Formula, Symmetry, Method, Remark, Formation energy [eV per atom]
AgCdTi4, P4/mmm, hybrid DFT (HSE06), doubtful: it includes the strain energy of another functional's geometry, -0.05
MgCa2N6C6O6, R-3, hybrid DFT (HSE06), -, -1.21
Ni6CoSb, P-6m2, DFT (PBEsol), -, -0.04
Sn3Rh3Zr3LiNa2, Imm2, DFT (r2SCAN), -, -0.61
SrLaAgSSe2, Cmcm, DFT (PBEsol), -, -1.62
AgPt5, Cmmm, DFT (PBEsol), -, 0.02
RuBaAsO6, P312, GAM, not the ground state, -1.37
B3N2P, I-4m2, PET-OMat-S (machine-learned potential), -, -0.53
ZnAgSr2, Amm2, r²SCAN+D3(BJ), -, -0.22
ZnGeAsSb, Cc, BEEF-vdW, doubtful: it includes the strain energy of another functional's geometry, -0.06
barium trisulfide (BaS3), Aea2, PET-OMAD-S (machine-learned potential), -, -1.10
PtV4, R-3m, DFT (PBEsol), -, -0.29
Cr3Si-type PtNb3, -, SCAN+rVV10, -, -0.59
SnTi2O6, P-31m, DFT (PBEsol), -, -2.66
AlRbTe2, C2/c, mBEEF, doubtful: it relaxed to a cell whose proportions differ from the given one's by over 8%, -0.98
Ga2Mg2Se5, P-3m1, rev-vdW-DF2, -, -0.89
TeSe2, C2, PET-MAD-S 1.6+D3(BJ) (machine-learned potential), doubtful: it relaxed to a cell whose proportions differ from the given one's by over 8%, -0.01
Pb2SnS2Te, P3m1, DFT (LDA), -, -0.49
SnHg2SiAs4, I-4, DFT (PBEsol), -, 0.00
Ca3As2, P-3m1, PET-MAD-S 1.6 (machine-learned potential), doubtful: it relaxed to a cell whose proportions differ from the given one's by over 8%, -1.36
GaInSrSe4, I222, DFT (PBEsol), -, -0.99
CdHfO3, R-3, DFT (LDA), doubtful: it includes the strain energy of another functional's geometry, -2.86
AgKSe, P4/nmm, DFT (PBEsol), -, -0.65
Cr4TaTi, F-43m, SCAN+rVV10, -, 0.03